First-principles data

We ran r²SCAN on In2GaAs2Sb [P-3m1] (+1.12% shear strain between [0001] and [1-100]) and found that its mean nearest-neighbour distance is 2.792 angstrom, its shortest center-to-vertex distance in the Sb coordination polyhedron is 3.054 angstrom and its maximum distance from Sb to its first-shell neighbors is 3.089 angstrom. We ran DSH on carbonyl sulfide [R3m] and found that its theoretical bandgap is 8.66 eV.